Task: estimate the PBEsol result for the (010) surface of Sc2TiSiO7 [Cm] (4.3 Å film).
Answer: electron affinity χ 2.1 eV

Task: estimate the PBE result for the (010) GaAlIn3N2Sb3 surface [Cm] (6.0 Å film).
Answer: electron affinity χ 4.3 eV